Calculated properties

When SnO (P4/nmm) is measured, the ionisation energy is 4.65 eV (film, p-type, measured in air, photoelectron spectroscopy in air). When a freestanding sheet of alpha-tin monoxide (P4/nmm) (3-layer slab) is calculated with LDA, the valence band maximum below the vacuum level is 4.32 eV.
We ran LDA on the (010) face of Cd2Hg3ZnTe6 (Cm) (13.5-Å-thick slab) and found that its valence band maximum below the vacuum level is 5.19 eV.